DFT results

At the TASK level, the (110) surface of Ga2AsSb (I-42d) (6.3 Å film) shows an ionization potential of 4.92 eV.

According to DFT-r2SCAN, the chalcopyrite CuBSe2 (110) surface (3.7 Å film) has an ionization potential of 5.83 eV.

According to MVS, a (001) slab of RbNaMgO2 (about 9 Å thick (on the ordered crystal's own axes), with Tl for the outermost Rb) has an ionization potential of 4.31 eV.

According to DFT-r2SCAN, the InAl4AsSb4 (11-20) surface (No. 160) (6.5 Å film) has an ionization potential of 5.19 eV.

According to mBEEF, the BaMgS2 (100) surface (No. 59) (12.5 Å film) has an ionization potential of 5.15 eV.

According to DFT-PBEsol, the InGa4As4Sb (010) surface (No. 8) (8.2 Å film) has an ionization potential of 4.85 eV.

At the r2SCAN+rVV10 level, a freestanding sheet of Sc2STe2 (No. 8) (2 layers) (remark: doubtful) shows an ionization potential of 5.26 eV.

According to DFT-r2SCAN, the (100) surface of CsRbCaCl4 (I4mm) (13.3 Å film) has an ionization potential of 6.37 eV.

According to DFT-PBEsol, the Hg2ZnSe3 (11-20) surface (No. 156) (4.2 Å film) has an ionization potential of 5.50 eV.

According to DFT-r2SCAN, the BaZnOS (100) surface (No. 29) (9.4 Å film) has an ionization potential of 4.44 eV.

According to DFT-HSE06, a (001) film of YAgS2 (about 12 Å thick (on the ordered crystal's own axes), with O for the outermost S) has an ionization potential of 3.85 eV.

At the DFT-HSE06 level, the V_At^0 defect in a sheet of LaOAt (24-atom cell) (remark: doubtful) shows an ionization potential of 3.52 eV.